Computed values

Ga₂AlP₂N (space group Cm, no. 8) by GGA-PBEsol → bulk modulus 105 GPa
CsRbK₂OI₂ (space group I4mm, no. 107) by DFT-LDA → bulk modulus 18 GPa
Li₂BaSnO₄ (space group I4̄2m, no. 121) by SevenNet-l3i5 (machine-learned potential) → bulk modulus 67 GPa
K₂AuAs (space group Cmcm, no. 63) by PET-MAD-S 1.6 (machine-learned potential) → bulk modulus 23 GPa